Computed values

Sr3BeN2O (space group P4/mmm, tetragonal) by r2SCAN meta-GGA -> ρ_calc 4.343 g/cm^3, mean NN distance 2.096 Å, a-axis lattice constant 3.777 Å, c lattice constant 8.467 Å, first-shell ⟨d⟩ at the Sr site 2.653 Å
Ti2SiGe (space group Cmmm, orthorhombic) by SevenNet-l3i5 (machine-learned potential) (remark: doubtful: it relaxed to a cell whose proportions differ from the given one's by over 8%) -> Hill shear modulus 14.67 GPa, Hill Young's modulus EH 41.80 GPa, polycrystalline Poisson's ratio ν (Hill average) 0.425, polycrystalline P-wave velocity 4.575 km/s, S-wave velocity of the polycrystalline material 1.652 km/s, Debye temperature derived from elastic moduli 225.7 K